{"compound": "gaseous AlMe(iPr)", "system": "name: isopropyl(methyl)aluminium", "method": "ωB97M-V without VV10//ωB97X-D3(BJ)", "remark": "not checked against measurements", "average static electronic dipole polarizability [Å3]": 14.3}
{"compound": "free-standing (110) slab of polar orthorhombic (Pca21) Hf0.5Zr0.5O2 with 8 cation layers", "system": "polarization along the c axis, alternating Hf/Zr layers, coverage of 3 NH3 per 37 Å² on each surface", "method": "one-shot HSE06 on r²SCAN+rVV10 orbitals and geometries", "remark": "not checked against measurements", "surface formation energy (mean of both faces, relative to the crystal and free NH3 at 0 K) [J m-2]": 0.32, "E_rel w.r.t. monoclinic P21/c bulk and NH3(g) at 0 K [meV per cation]": 158.4, "polymorph energy of the bulk from which the slab was cut, measured from the monoclinic (P21/c) bulk [meV per cation]": 66.7, "ΔE per adsorbed NH3 with respect to the clean film (negative when adsorption is favored) [eV]": -0.975}
{"compound": "thermal ALD of CoSi on Co/Si-terminated CoSi(100) from Co(CO)3(NO), then SiH2I2", "system": "doses: 10 Pa for 2 s then 100 Pa for 10 s, with 5 s purges", "method": "a mean-field microkinetic model on r²SCAN+rVV10//rev-vdW-DF2 (worse than guessing on published processes)", "remark": "this model missed its lab check; growth from the precursor alone may be false; the model has no sink for the precursor's carbon, so any that stays limits growth; some by-products' volatility is assumed; saturation is unsure, as dense layers rebuild the surface; the slab's lower magnetic state isn't used; self-limited growth, off the film's composition, with solid SiO2 favoured; the precursor alone deposits more if its residues can form a compound", "net Co GPC at 200 °C [atoms/nm²]": 1.5, "net Si GPC at 200 °C [atoms/nm²]": 2.9}
{"compound": "O-terminated TiN(111) with 1 ML O on the sites of the next N layer and H on 1/3 of the O atoms", "system": "reaction O-H* + MoOF4 → O-MoOF3* + HF, 0.93 nm² supercell, gas pressure 10 Pa", "method": "transition-state theory on r²SCAN+rVV10", "remark": "this method missed its lab check on sticking probabilities; crowded by its periodic images; the adsorbed molecule is an ion; with estimated vibrations", "log10(r_net / s⁻¹) per site at 150 °C, competing reactions neglected": 4.3, "log10(r_net / s⁻¹) per site at 250 °C, competing reactions neglected": 4.2, "log10(r_net / s⁻¹) per site at 350 °C, competing reactions neglected": 4.2, "log10(r_net / s⁻¹) per site at 450 °C, competing reactions neglected": 4.2}